[r2SCAN] Ca2MgIn6, (10-10) thin film, ~11 Å thick, indexed on the ordered crystal's axes, outermost In replaced by Ga: density of states within about 0.2 eV of the Fermi level = 0.366 states/eV per atom
[SCAN+rVV10] CaPtGe (Imm2): density of states within about 0.2 eV of the Fermi level = 0.357 states/eV per atom
[r2SCAN+D3(BJ)] Ca3Mg4Sc(110) surface (P4/mmm), 10.7 Å slab: density of states within about 0.2 eV of the Fermi level = 0.926 states/eV per atom
[LDA] Zr2FeIn (P4/mmm): density of states within about 0.2 eV of the Fermi level = 0.926 states/eV per atom, spin polarisation near the Fermi level = 27.65 %, largest spin moment on one atom = 0.685 μB
[HSE06] Ca2AgIn, (100) thin film, approximately 10 Å thick, {110} in cubic notation, with barium replacing the outermost calcium: density of states within about 0.2 eV of the Fermi level = 0.547 states/eV per atom
[r2SCAN] CuIn, (10-10) thin film, about 11 Å thick, with tin in place of the outermost indium: density of states within about 0.2 eV of the Fermi level = 0.336 states/eV per atom
[PBEsol] WSi2C3, (010) film, about 14 Å thick (on the ordered crystal's own axes), with Ge for the outermost C: density of states within about 0.2 eV of the Fermi level = 0.328 states/eV per atom
[MGGAC] Ni2AuZn(100) surface (I-4m2), 7.5 Å slab: density of states within about 0.2 eV of the Fermi level = 1.073 states/eV per atom
[r2SCAN-L] Mg2LaPt (Cmcm): density of states within about 0.2 eV of the Fermi level = 0.554 states/eV per atom
[r2SCAN+D3(BJ)] Ti5Ru6As(001) surface (Immm), 19.3 Å slab: density of states within about 0.2 eV of the Fermi level = 0.465 states/eV per atom
[PBEsol] Sc4RhGa3, (110) thin film, around 9 Å in thickness: density of states within about 0.2 eV of the Fermi level = 0.710 states/eV per atom
[r2SCAN] Ga5Ge(010) surface (Cmmm), 17.9 Å slab: density of states within about 0.2 eV of the Fermi level = 0.369 states/eV per atom
[WC] UCuBi2 (P4/nmm) (remark: not the ground state): density of states within about 0.2 eV of the Fermi level = 2.029 states/eV per atom, spin polarisation near the Fermi level = 85.14 %, largest spin moment on one atom = 2.200 μB
[PBEsol] V4CrMn(110) surface (P4/mmm), 6.1 Å slab: density of states within about 0.2 eV of the Fermi level = 1.418 states/eV per atom
[optB88-vdW] Ti5WRu4(110) surface (P4/mmm), 8.6 Å slab: density of states within about 0.2 eV of the Fermi level = 0.945 states/eV per atom
[LDA] Sc4C2F3 (P-3m1), sheet, 2 layers: density of states within about 0.2 eV of the Fermi level = 0.333 states/eV per atom
[r2SCAN] Hf2Pd3Ag (P4mm): density of states within about 0.2 eV of the Fermi level = 0.341 states/eV per atom
[r2SCAN+SOC] HfTaGe(101) surface (P4/nmm), 10.2 Å slab: density of states within about 0.2 eV of the Fermi level = 0.767 states/eV per atom
[PBEsol] Zr2In(100) surface (C2/m), 11.5 Å slab: density of states within about 0.2 eV of the Fermi level = 0.991 states/eV per atom
[r2SCAN] ordered Sr0.5Ca0.5F (R-3m): density of states within about 0.2 eV of the Fermi level = 0.207 states/eV per atom, mean Fermi velocity = 2.862 10⁵ m/s
[r2SCAN] Ti3Ir2Zn3(10-10) surface (P-62m), 18.1 Å slab: density of states within about 0.2 eV of the Fermi level = 0.683 states/eV per atom
[r2SCAN] Au3CuGa2(010) surface (Pmmn), 10.7 Å slab: density of states within about 0.2 eV of the Fermi level = 0.321 states/eV per atom
[PBEsol] Ca3AuSn3Ge2 (P-62m): density of states within about 0.2 eV of the Fermi level = 0.421 states/eV per atom
[HSE12s] PtPd2Au(10-10) surface (R-3m), 8.0 Å slab: density of states within about 0.2 eV of the Fermi level = 0.765 states/eV per atom
[PBEsol] SrNi4Sn2, (101) thin film, about 8 Å thick, with copper in place of the outermost nickel: density of states within about 0.2 eV of the Fermi level = 0.646 states/eV per atom
[PBEsol] La5InSe4(100) surface (I4/m), 9.7 Å slab: density of states within about 0.2 eV of the Fermi level = 0.619 states/eV per atom
[v2-sregTM] CaCo2BP(100) surface (I4mm), 5.4 Å slab: density of states within about 0.2 eV of the Fermi level = 0.576 states/eV per atom
[HSE06] PdCu2(001) surface (I4/mmm), 17.8 Å slab: density of states within about 0.2 eV of the Fermi level = 0.210 states/eV per atom
[r2SCAN] Y5Bi4Se (I4/m): density of states within about 0.2 eV of the Fermi level = 0.232 states/eV per atom
[PBEsol] Ni2GaGe2(100) surface (Pmmn), 6.0 Å slab: density of states within about 0.2 eV of the Fermi level = 0.452 states/eV per atom
[r2SCAN] LaRhP (P63/mmc), (11-20) surface, 6.1 Å film: density of states within about 0.2 eV of the Fermi level = 0.963 states/eV per atom
[optB88-vdW] La4YIn5 (P4/mmm): density of states within about 0.2 eV of the Fermi level = 0.559 states/eV per atom